DFT results

Crystal; Space group; System; Method; Remark; Result; experiment
behierite (tantalum orthoborate); -; H interstitial (H_i); r²SCAN; -; "relaxation volume of one H interstitial 4.8 Å³; net spin moment change of the simulation cell after inserting one hydrogen atom 1 Bohr magnetons"; -
CaPbFeAlO5; P212121; -; r2SCAN+U; -; "volumetric mass density 5.91 g/cm3; E_compound − E_competing phases 57 meV per atom"; -
In4Sb2S9; P-3c1; -; r²SCAN; -; net magnetization 0.00 μB per atom; -
(10-12)-oriented Ta4PtZn2 surface; P6/mmm; -; r²SCAN; -; surface formation energy 2.46 J m-2; -
InGaAl2N4; I-4; -; HSE06; -; calculated band gap 3.35 eV; -
Ba5Ta4O15; P-3m1; -; DD-r2SCANH with spin-orbit coupling; -; calculated band gap 5.26 eV; optical gap = 3.97 eV (hexagonal layered perovskite, powder, 298 K, UV-vis diffuse reflectance)
ZnInAl4As5Te; Pc; -; r²SCAN; -; V/N 24.6 Å3/atom; -
Cs5Cu3Sn2S8; P1; -; r2SCAN+rVV10; -; formation energy -0.91 eV per atom; -
Ba3O(O2)2; I4/mmm; -; r²SCAN; -; calculated smallest valence-to-conduction band separation at the same k-point 1.86 eV; -
La2CoHfO6; P21/c; -; r2SCAN+U+rVV10; -; V/N 13.1 Å3/atom; -
Ni3RhTe2; P4mm; -; r²SCAN; -; bulk modulus K 139 GPa; -
magnesium fluorozirconate; R-3; -; DD-r2SCANH with spin-orbit coupling; -; calculated band gap 13.47 eV; -
Ca7Ga16CrSe16S16; P2; -; r2SCANh; the magnetic order is undecided; "maximum on-site magnetic moment 3.55 Bohr magnetons; magnetic polarization J 0.03 T"; -
Bi5Ir3Mo12O48; R3; -; r²SCAN; -; V/N 20.0 Å3/atom; -
In3O4; Fd-3m; -; r²SCAN; -; "equilibrium crystal shape (ECS) elongation 1; equilibrium morphology flatness 1; weighted surface energy of the Wulff shape 0.41 J m-2; E_f of a 5 nm nanoparticle -1.598 eV per atom"; -
CuAu2Zn; Fm-3m; -; r²SCAN; -; bulk modulus K 148 GPa; -
Fe4Pt5; I4/mmm; -; r²SCAN; -; calculated band gap 0.00 eV; -
(031)-oriented LiNi3Sn2 surface; Pnnm; non-spin-polarized; r²SCAN; -; E_vac − EF 4.29 eV; -
ZnInGaO4; P2/m; -; r²SCAN; -; "volumetric mass density 6.39 g/cm3; E_compound − E_competing phases 13 meV per atom; cohesion energy 4.47 eV per atom"; ZnInGaO4 (R-3m): density = 6.1 g/cm³ (single crystal, epitaxial film, X-ray reflectivity)
(0001)-oriented ScGe4Te2 surface; P-3m1; -; r²SCAN; -; E_vac − EF 5.54 eV; -
KY2AgO5; P4/mbm; -; r²SCAN; -; V/N 13.8 Å3/atom; -
Ba2OsO6; Fm-3m; -; PBEsol; -; calculated band gap 1.10 eV; -
Gd2TiO5; C2/c; -; HSE06; -; "calculated smallest valence-to-conduction band separation at the same k-point 4.64 eV; volumetric mass density 7.12 g/cm3; E_compound − E_competing phases 109 meV per atom"; -
HfNi4Cu; R3m; -; r²SCAN; -; V/N 12.2 Å3/atom; -